DFT results

[r2SCAN+rVV10] intermetallic Ba₄Pd (#10): resistivity–mean free path product along the worst axis = 97.9 ×10⁻¹⁶ Ω m², transport spin polarization = -10 %
[r2SCAN+rVV10] C₁₂H₁₁FO₄S (#2): average Bader charge of C = 0.26 e, average Bader charge of H = 0.10 e, average Bader charge of O = -1.22 e, average Bader charge of S = 1.37 e, average Bader charge of F = -0.69 e
[r²SCAN] Y3ScRh8 (R3m): real part of the dielectric function at 633 nm = -15, ε2 at 633 nm = 31
[r²SCAN] intermetallic HfAgGa (#187): electronic density of states at the Fermi level N(EF) = 0.47 per eV per atom
[r2SCAN+rVV10] cesium barium arsenide (CsBaAs₃) (#12): theoretical lowest direct bandgap = 0.76 eV
[r2SCAN+rVV10] cesium cerium copper telluride (CsCe₂CuTe₄) (#63): EFG Vzz (Cs) = -2.58 ×10²¹ V/m², EFG asymmetry (Cs) = 0.14, Cs quadrupolar coupling magnitude = 0.214 MHz, highest-frequency Cs NQR line = 0.046 MHz, EFG Vzz (Cu) = -1.99 ×10²¹ V/m², EFG asymmetry (Cu) = 0.74
[r²SCAN] intermetallic Sc₃RhPd₂ (#123): electronic density of states at the Fermi level N(EF) = 0.54 per eV per atom
[r²SCAN] nickel uranium selenide (NiUSe₃) (#62): mean energy of the filled selenium 4p states measured from the Fermi level = -3.35 eV
[r²SCAN] intermetallic V₂W (#227): unscreened Drude plasma frequency ħω_p = 4.46 eV, lowest-energy plasmon = 13.23 eV, solar absorptance of an opaque sample = 40 %, visible light transmittance of a 10 nm film = 10 %, mean interband ε″ (800–2500 nm) = 35
[r²SCAN] Ag2ScInS4 (I-4): atomic volume = 24.4 A^3/atom
[HSE] KHgI₃·H₂O (#33): theoretical lowest direct bandgap = 2.63 eV, bandgap calculated with spin–orbit coupling (SOC) = 2.34 eV, theoretical minimum vertical band gap in the presence of SOC = 2.34 eV
[r2SCAN+rVV10] sodium cerium chloride (Na₂CeCl₆) (#148): hole effective mass mh* in the (001) plane = 7.3 m_e, mh* (∥ c) = 3.9 m_e